{"formula": "one Ga adatom on free-standing monolayer h-BN with a Stone-Wales defect", "case": "at its most stable site", "xc": "r²SCAN+rVV10", "remark": "the atom heals the defect", "z coordinate relative to the sheet's mid-plane [Å]": 2.73, "Bader partial charge of gallium [e]": 0.06, "local magnetic moment on the Ga atom from Hirshfeld partitioning [μ_B]": 0.77, "net spin moment [μ_B]": 1, "d_min(Ga–N) [Å]": 2.72, "d_min(Ga–B) [Å]": 3.02}
{"formula": "VBr3 (vanadium(III) bromide)", "sg": "No. 148", "xc": "rev-vdW-DF2", "remark": "open d shells are described poorly without a U", "average volume per atom [Å3/atom]": 26.8}
{"formula": "CaZn2", "sg": "Imma", "case": "r2SCAN structure, axes a < b < c", "xc": "DFT-PBEsol", "ρ₀λ product along a (constant mean free path approximation) [×10⁻¹⁶ Ω m²]": 13.5, "b-axis ρ₀λ figure of merit in the constant-mean-free-path approximation [×10⁻¹⁶ Ω m²]": 15.9, "c-axis ρ₀λ figure of merit in the constant-mean-free-path approximation [×10⁻¹⁶ Ω m²]": 14.7, "ρ×λ figure of merit (constant mean free path, from the isotropic average of the conductivity tensor) [×10⁻¹⁶ Ω m²]": 14.6}
{"formula": "dissociation of RuOBr3 into RuOBr2 and Br in the gas phase", "xc": "r²SCAN-D4//ωB97X-D3(BJ)", "remark": "not checked against measurements; a ground state's spin is unsure", "bond strength (BDE, 0 K) [eV]": 2.31}
{"formula": "zinc-blende InP", "sg": "F-43m", "case": "interstitial F, charge -1", "xc": "DFT (r2SCAN)", "on-site IFC of F (isotropic) [eV/Å²]": 4.1}
{"formula": "gas-phase dissociative ionization e⁻ + GaMe2(dmp) → GaMe(dmp)⁺ + CH3 + 2 e⁻", "case": "dmp: 3-dimethylaminopropyl", "xc": "B2GP-PLYP-D3(BJ)//ωB97X-D3(BJ)", "remark": "not checked against measurements", "thermodynamic threshold energy at 0 K [eV]": 7.93}
{"formula": "splitting of Al(C2H5)(CH3O)* into Al(C2H5)* and CH3O* on the Al3Ta(110) surface with aluminum as the outermost layer", "xc": "r²SCAN+rVV10//rev-vdW-DF2", "remark": "this method puts whole depositions too far uphill", "ΔrE for separately adsorbed species [eV]": 0.69}
{"formula": "polar orthorhombic (Pca21) Hf0.5Zr0.5O2 with Al on 6.25% of the cation sites and Ta on 6.25% of the cation sites", "case": "fully relaxed (zero stress), one Hf14Zr14Al2Ta2O64 SQS realization, single ferroelectric domain, Voigt axes 1 ∥ long lattice vector and 3 ∥ P counted from fluorite", "xc": "hybrid DFT (HSE06)", "remark": "not checked against measurements", "piezoelectric tensor component e33 [C/m2]": -1.73, "piezoelectric tensor component e31 [C/m2]": -3.01, "piezoelectric tensor component e32 [C/m2]": -1.83, "piezoelectric tensor component e15 [C/m2]": -0.57, "piezoelectric tensor component e24 [C/m2]": 0.65}
{"formula": "otherwise adsorbate-free Si(001)-2×1 at +3.0% in-plane strain", "case": "reaction GeH3* → GeH2* + H* (decomposition of an adsorbed fragment; the group's H moves to a surface Si atom that is two bonds from its site, and its Ge atom bonds to a surface Si atom that is bonded to its site) at the two atoms of one dimer (Si-GeH3 and Si-H), cell cross-section 2.51 nm² parallel to the surface", "xc": "HSE06-D3(BJ)//r²SCAN+rVV10", "remark": "r2SCAN+rVV10 missed its lab check on barriers; a bare dimer is flat rather than buckled in some state; on this stretched face a flat dimer may be lower; the path was followed in a higher electronic state", "reaction barrier [eV]": 0.67, "backward reaction barrier [eV]": 0.89}
{"formula": "clean m-ZrO2(-111)", "case": "reaction Zr(acac)3* + Hacac(g) → Zr(acac)4* + H* (on O) at a top Zr atom (originally bonded to 6 O), simulation cell with a 1.33 nm² cross-section parallel to the surface", "xc": "rev-vdW-DF2//r²SCAN+rVV10", "remark": "not checked against measurements; a state may be metastable; crowded by its periodic images", "ΔE of ligand uptake [eV]": -0.81}
{"formula": "MeOH adsorbed on fluorinated α-Al2O3(0001), with 15.3 bridging F per nm²", "case": "molecular adsorption, coverage 0.73 nm⁻²", "xc": "RPA+rSE@PBEsol//r²SCAN+rVV10", "remark": "not checked against measurements", "adsorption energy, negative when adsorption is favourable [eV]": -0.22}
{"formula": "Si-terminated fluorite NiSi2(111) with one surface Si vacancy per cell", "case": "termination with the outermost layer 0.78 Å above the (Ni) layer beneath it, 151 Å² surface supercell", "xc": "PBEsol + Boltzmann transport", "remark": "the same calculation in r2SCAN missed its lab check on pure metals", "complement of the specularity parameter, 1 - p (0 for specular scattering)": 0.581, "resistivity size-effect coefficient per surface, Δρ × t, thick-film limit [μΩ cm nm]": 16.45, "diffuse electron scattering cross section per defect [Å²]": 12.5, "increase in ρt over the clean surface, normalized to 1 defect per nm² [μΩ cm nm]": 3.55}
{"formula": "cleavage of the W(CO)–PH3 bond in gas-phase W(CO)(PH3)", "xc": "B2GP-PLYP-D3(BJ)//ωB97X-D3(BJ)", "remark": "not checked against measurements; a ground state's spin is unsure", "bond strength (BDE, 0 K) [eV]": 1.82}
{"formula": "polar orthorhombic Pca2₁ ZrO2 with a proton bound to O at the 180° domain wall on (010)", "case": "opposite tetragonal-mode signs in the two domains, no polar-layer offset (locally Pbca), q = +1, defect at nonpolar parent coordinates (0.25, 0.25, 0.25), 4-coordinate O site, 54 Å² of DW per defect, DW motion with O crossing the cation plane", "xc": "HSE06 on r²SCAN+rVV10 geometries", "remark": "not checked against measurements", "intrinsic domain-wall motion barrier (no defect) for the same wall area [eV]": 0.768}
{"formula": "pair of neutral P and Nb atoms in vacuum", "case": "lowest state found, E(AB) − E(A) − E(B)", "xc": "scalar-relativistic LDA", "remark": "not checked against measurements", "E_int at R = 0.2 Å [eV]": 11172.3, "E_int at R = 0.25 Å [eV]": 6837.4, "E_int at R = 0.3 Å [eV]": 4464.5, "E_int at R = 0.35 Å [eV]": 3088.3, "E_int at R = 0.4 Å [eV]": 2225.2, "E_int at R = 0.45 Å [eV]": 1604.4}
{"formula": "clean Ru(0001) surface", "case": "reaction C6H6N* + H2 → aniline + H* at a full inhibitor layer of aniline (bound by aniline → C6H6N* + ½ H2; 1.9 per nm²), cell footprint 1.57 nm²", "xc": "r²SCAN+rVV10", "remark": "this method missed its lab check on layers' densities and losses", "surface reaction barrier starting from the adsorbed state [eV]": 0.40, "TS energy relative to separated reactants [eV]": -0.16, "energy of the adsorbed products relative to the separated reactants [eV]": -1.00, "overall reaction energy, separated reactants to separated products [eV]": 1.84, "energy of desorption of the volatile product [eV]": 2.84}
{"formula": "gas-phase reaction SeEt2 + NH3 → SeEt(NH2) + C2H6", "xc": "CCSD(T)//PBE0-D3(BJ)", "remark": "not checked against measurements", "reaction enthalpy at 298 K [kJ/mol]": 42.4}
{"formula": "SiC (silicon carbide)", "sg": "No. 186", "case": "(3,1) single Shockley-type stacking fault on (0001), 4H polytype, Zhdanov symbol read towards the Si-terminated face, in-plane biaxial strain of +2% (tensile)", "xc": "DFT (r2SCAN)", "dilatation normal to the fault plane [Å]": 0.001, "change in electron potential energy across the fault in the direction of the cation face [eV]": -0.005}
{"formula": "InGaZnO4 (R3m) doped with niobium to 7.7×10²⁰ atoms/cm³ (6.25% of the gallium sites)", "case": "Ga/Zn layer-ordered crystal, periodic neutral dopants on Cs sites, pristine r2SCAN cell, no SOC", "xc": "TASK on r²SCAN geometries", "remark": "not checked against measurements; another form is close in energy, and other methods may prefer it", "EF relative to the CB edge (undoped host, equal number of excess electrons, jellium countercharge) [eV]": 0.925}
{"formula": "[MoOF2(OH)2]− in water", "case": "distorted trigonal bipyramidal, doublet", "xc": "ωB97M-V/SMD//B3LYP-D4 with no outer waters", "lowest Mo–F WBI": 0.53, "Mo–F Wiberg bond index (highest value)": 0.54, "Wiberg bond index (WBI) of the Mo–oxo bond": 1.79, "Mo–OH Wiberg bond index": 0.70}
{"formula": "gas-phase DEA channel Si(SiH3)3 + e⁻ → Si(SiH3)2 + SiH3⁻", "xc": "CCSD(T)//ωB97X-D3(BJ)", "remark": "not checked against measurements", "thermodynamic threshold energy at 0 K [eV]": 1.26}
{"formula": "bixbyite indium sesquioxide", "case": "Ru_In, charge +2, spin 3/2, on the In site with 6 O at a mean 2.18 Å, about S6 symmetry, nucleus: O with 1 Ru at 1.96 Å and 3 In at 2.24 to 2.33 Å, 1.96 Å from the atom with the most spin, mean of 6 alike", "xc": "r²SCAN on HSE06 geometries", "remark": "in a test radical the isotropic part was over 25% off the all-electron value", "¹⁷O isotropic hyperfine coupling constant [MHz]": -5.21, "A_dip(¹⁷O) (A∥ = A_iso + 2A_dip) [MHz]": 3.24}
{"formula": "single interstitial Ru atom in a-Si3N4", "case": "+1 charge state, Fermi level at the middle of the gap, averaged over supercells using the most stable site in each", "xc": "HSE06 on r²SCAN geometries", "remark": "not checked against measurements; a learned potential made the glass; the guest binds to a flaw of the glass in some cells", "solution energy with a gas-phase Ru atom as reference [eV]": -3.14}
{"formula": "initially bare CoSi2(111), ending in a Si-Co-Si trilayer, after adsorbing 12.8 H per nm²", "case": "simulation cell with a 1.10 nm² cross-section parallel to the surface", "xc": "r²SCAN+rVV10", "mean Bader charge (added H bonded to 1 Co and 1 Si) [e]": -0.47, "mean H-Co bond length (added H bonded to 1 Co and 1 Si) [Å]": 1.596, "mean H-Si bond length (added H bonded to 1 Co and 1 Si) [Å]": 1.698}
{"formula": "decomposition of adsorbed CHCHCHC to adsorbed CHCHC and adsorbed CH on Al-terminated θ-CuAl2(001)", "xc": "rev-vdW-DF2", "TS bond distance of the cleaving C–C bond [Å]": 2.20, "ν‡ (magnitude of the imaginary frequency, fixed slab) [1/cm]": 467, "net Bader charge on the adsorbate in the activated complex [e]": -3.78, "zero-point energy correction to the forward activation energy [eV]": -0.09}
{"formula": "C (carbon)", "sg": "No. 227", "case": "ordered alloy formed by replacing 1 out of every 16 C atoms with Sn, charge-neutral C15Sn cell with F-43m symmetry, under [111] uniaxial tensile stress, remaining stresses zero", "xc": "DFT (r2SCAN)", "spacing of the C-C neighbours stretched most by the load at 0% strain in tension [Å]": 1.707, "spacing of the C-C neighbours stretched most by the load at 1% strain in tension [Å]": 1.741, "spacing of the C-C neighbours stretched most by the load at 2.5% strain in tension [Å]": 1.801, "spacing of the C-C neighbours stretched most by the load at 3.8% strain in tension [Å]": 1.860, "spacing of the C-C neighbours stretched most by the load at 4.4% strain in tension [Å]": 1.893, "spacing of the C-C neighbours stretched most by the load at 5% strain in tension [Å]": 1.930}
{"formula": "yttrium aluminum garnet (Y3Al5O12)", "case": "P_i", "xc": "DD-RSH-CAM", "remark": "the guest may have taken a host atom's site", "nearest-neighbour distance dNN of P (neighbour: Al), charge -3 [Å]": 2.19}
{"formula": "amorphous SiO2 surface bearing 4.1 OH groups per nm²", "case": "reaction O-H* + Hf(NMe2)4 → O-Hf(NMe2)3* + HNMe2 (Hf(NMe2)4 = tetrakis(dimethylamido)hafnium) at a full inhibitor layer of butanoic acid (bound by nPrCOOH + OH* → C4H7O2* + H2O; 3.4 per nm²), less one molecule per cell,, cell footprint 1.45 nm²", "xc": "r²SCAN+rVV10", "remark": "not checked against measurements; one patch of a glass that a learned potential made; the slab has a lower form", "energy of the adsorbed products relative to the separated reactants [eV]": -2.85, "overall reaction energy, separated reactants to separated products [eV]": -1.87}
{"formula": "CoCp2 adsorbed on amorphous HfO2 with 6.7 OH per nm²", "case": "molecular adsorption, coverage 0.84 nm⁻²", "xc": "RPBE-D3//r²SCAN+rVV10", "remark": "not checked against measurements; one small patch, and a learned potential made the glass", "adsorption energy, negative when adsorption is favourable [eV]": -1.09}
{"formula": "Σ29 (423)[11-2] symmetric tilt grain boundary in CsCl-type NiAl", "xc": "PBEsol + Landauer transport", "remark": "the same calculation in r2SCAN missed its lab check on pure metals' clean boundaries", "specific resistance [fΩ m²]": 0.501, "mean electron reflection probability [%]": 34.7, "area-normalized Landauer conductance [×10¹⁵ S/m²]": 0.6933}
{"formula": "an isolated pair of neutral Xe atoms", "case": "lowest electronic state found, relative to the separate atoms", "xc": "scalar-relativistic CCSD(T)", "remark": "the same calculation in r2SCAN missed its lab check on noble gases' repulsion below 80 eV", "E_int at R = 2.4 Å [eV]": 6.074, "E_int at R = 2.6 Å [eV]": 3.461, "E_int at R = 2.8 Å [eV]": 1.931, "E_int at R = 3 Å [eV]": 1.049, "E_int at R = 3.25 Å [eV]": 0.465, "E_int at R = 3.5 Å [eV]": 0.189}
{"formula": "the gas-phase dissociative electron attachment e⁻ + Mo(NtBu)(NMe2)2 → Mo(NMe2)2 + NtBu⁻", "xc": "r²SCAN-D4//ωB97X-D3(BJ)", "remark": "not checked against measurements; the double hybrid and the other functionals disagree; a ground state's spin is unsure", "thermodynamic threshold energy at 0 K [eV]": 4.15}